| Compound | System | Theory | Remark | ¹¹⁵In quadrupole coupling C_Q (eQV_zz/h) [MHz] |
|---|---|---|---|---|
| a-InGaZnO4 (cooling rate 270 K/ps) | In atom (bonded to 5 O; 3.32 Å from the defect) at an O vacancy holding one H (charge -1; as H on metal; the missing O was bonded to 2 In and 1 Ga; nearest metals Zn at 1.7 Å, In at 2.0 Å, In at 2.5 Å, Zn at 3.0 Å and Ga at 3.5 Å) | HSE06 on r²SCAN geometries | such values missed their lab check, which had only other elements; a learned potential made the glass; it may ionize in a larger cell; metals trap two of the electrons, and in HSE06 such forms are almost never as stable as charge +1 | 234 |